Computed values

rhombohedral Bi2Ga5PSb2 (R3m) | DFT (PBEsol) (remark: without LO-TO splitting) | top optical phonon 330 cm-1
Zn2CuAl3 (P-3m1) | DFT-LDA | density of states within about 0.2 eV of the Fermi level 0.372 states/eV per atom
Hf8Fe3Ni (P422) | mBEEF | energy of formation -0.2 eV/atom
tetragonal ordered W0.75Mo0.25 (P4/nmm), in the Ta3Mo lattice | r2SCAN meta-GGA (remark: doubtful) | density of states within about 0.2 eV of the Fermi level 0.443 states/eV per atom
tetragonal LaSiZn (P4/nmm) | HSE06 hybrid DFT | volume 23 Å³/atom
half-Heusler RhScTe | HSE06 hybrid DFT | computed smallest direct gap 1.067 eV
tetragonal AlLaZn (P4/nmm) | HISS | volume 24 Å³/atom
trigonal PtS2Se2Ti (P3m1) | rVV10 | volume 21 Å³/atom
rhombohedral Au2SrZn (R-3m) | HSE06 hybrid DFT | computed band gap 0.0 eV
SrOBr (C2/m), on the lattice of CaOBr | rVV10 | lowest optical phonon at the zone centre (negative if imaginary) 60.79 cm⁻¹
monoclinic CGe7 (Cm) | r2SCAN meta-GGA | volume 20 Å³/atom
tetragonal CN2Nb2V (I4/mmm), in the TiNb2CN2 lattice | DFT (PBEsol) | density of states within about 0.2 eV of the Fermi level 0.614 states/eV per atom | Drude plasma energy (mean over directions) 7.108 eV | Drude plasma energy (in the basal plane) 8.254 eV | Drude plasma energy (along c) 3.915 eV | resistivity times mean free path, ρλ (mean over directions) 5.856 10⁻¹⁶ Ω m² | resistivity times mean free path, ρλ (in the basal plane) 4.598 10⁻¹⁶ Ω m²